DFT results

crystal, functional, remark, reaction energy (each species adsorbed separately) [eV]
reaction between adsorbed cyclo[C(C(C)(CH3))CHCHC(CH2)CHCH] and adsorbed O that yields adsorbed cyclo[C(C(C)(CH2))CHCHC(CH2)CHCH] and OH on Ru(0001), rev-vdW-DF2, not checked against measurements, 0.77
the reaction Al(N(CH3)2)* → Al* + N(CH3)2* on Mo(321), r2SCAN+rVV10//rev-vdW-DF2, this method puts whole depositions too far uphill, -0.46